{"compound": "Hf2GaC", "space_group": "#194", "method": "r2SCAN meta-GGA", "volume [Å³ per atom]": 16}